First-principles data

1. monoclinic CuAsO4 (#12): r2SCAN+rVV10 theoretical electronic band gap 0.77 eV
2. monoclinic rubidium dysprosium erbium sulfide (Rb3Dy2ErS6) (#12): HSE06 (remark: 4f levels left out) theoretical electronic band gap 3.20 eV
3. monoclinic C9H15NO3 (#4): HSE06 theoretical electronic band gap 5.94 eV
4. LiInThTe3 (Cmcm): r2SCAN+rVV10 theoretical electronic band gap 1.30 eV
5. orthorhombic intermetallic Mg5InGa6 (#71): r²SCAN theoretical electronic band gap 0.00 eV
6. orthorhombic intermetallic MgHfZnGa (#47): r²SCAN theoretical electronic band gap 0.00 eV
7. Np2Co2In (P4/mbm): r²SCAN theoretical electronic band gap 0.00 eV
8. Ba2GaSnN (P21/m): HSE06 theoretical electronic band gap 0.11 eV
9. Na4Au2AsP (Amm2): r²SCAN theoretical electronic band gap 0.55 eV
10. monoclinic calcium silver fluoride (Ca2Ag4F9) (#15): r²SCAN theoretical electronic band gap 0.00 eV
11. orthorhombic rhodium tin antimonide (Rh4SnSb) (#63): r²SCAN theoretical electronic band gap 0.00 eV
12. monoclinic BaCm(PO4)2 (#15): HSE06 theoretical electronic band gap 0.28 eV
13. monoclinic potassium copper ruthenium fluoride (K2Cu3RuF12) (#5): HSE06 theoretical electronic band gap 2.55 eV
14. CaMnBr4 (C2/m): HSE06 theoretical electronic band gap 4.66 eV
15. orthorhombic lanthanum rhodium palladium silicide (La2Rh2PdSi3) (#38): HSE06 theoretical electronic band gap 0.00 eV
16. monoclinic intermetallic Ni6Cu5In (#10): r²SCAN theoretical electronic band gap 0.00 eV
17. tetragonal intermetallic TiNbRhAu (#99): r²SCAN theoretical electronic band gap 0.00 eV
18. monoclinic intermetallic Ni4Ir3Zn (#12): r²SCAN theoretical electronic band gap 0.00 eV
19. triclinic manganese chromium niobium oxide (Mn3Cr3Nb2O16) (#1): HSE06 theoretical electronic band gap 1.87 eV
20. monoclinic neodymium magnesium tin oxide (Nd2MgSnO6) (#14): HSE06 (remark: 4f levels left out) theoretical electronic band gap 5.86 eV
21. rhombohedral intermetallic Hf2MoMn3 (#166): r²SCAN theoretical electronic band gap 0.00 eV
22. orthorhombic barium iron niobium oxide (BaFe2Nb2O9) (#42): HSE06 theoretical electronic band gap 2.63 eV
23. rhombohedral intermetallic La3Ni8Ga (#160): r²SCAN theoretical electronic band gap 0.00 eV
24. C9H9NNaO7PS (P-1): HSE06 theoretical electronic band gap 2.76 eV